Calculated properties

A neutral Br interstitial in HgBr2 [P-3m1] (27-atom cell) was studied in r2SCAN+D3(BJ), where its greatest distance moved by any host atom equals 1.954 Å.
Within rVV10, neutral interstitial H (H_i) in H2HgNCl [Pmma] (40-atom cell) is found to have a greatest distance moved by any host atom of 1.839 Å.